Simulation summary

* AlInPSb (P2₁/m, No. 11), (001) biaxial strain, ε = -1%: DFT (PBEsol) density of states N(E) averaged over approximately E_F ± 0.2 eV 0.289 states/eV per atom, strain energy 1.547 meV per atom, average in-plane stress (tensile positive) -1.185 GPa
* MgCd3Se4 (C2/m), +2% uniaxial strain along [100]: vdW-DF density of states N(E) averaged over approximately E_F ± 0.2 eV 0.067 states/eV per atom
* 4H-Ag (P63/mmc): revTPSS density of states N(E) averaged over approximately E_F ± 0.2 eV 0.270 states/eV per atom, mean magnitude of the group velocity on the Fermi surface 13.67 10⁵ m/s
* Mn3CdO4 (Pmmm), on the lattice of Mg3CdO4: r2SCAN+rVV10 density of states N(E) averaged over approximately E_F ± 0.2 eV 0.122 states/eV per atom, spin polarization around the Fermi energy 99.78 %, maximum local spin moment 4.532 μB